Calculated properties

Crystal; Symmetry; System; Functional; Theoretical E_g [eV]; experiment
ordered Zr0.5Hf0.5O2; I-4m2, tetragonal; on the lattice of ZrTiO4; PBEsol; 4.14; -
CaO2; I4/mmm, tetragonal; -; PBEsol; 2.86; -
Mg4SnSiO8; P3m1; +1.5% uniaxial strain along [0001]; LDA; 2.81; -
MgSiP2; Pna21; -; HSE06@PBE; 2.54; MgSiP2 (chalcopyrite, I-42d): band gap 2.03 eV (298 K, pseudodirect, E perpendicular to c, photoconductivity)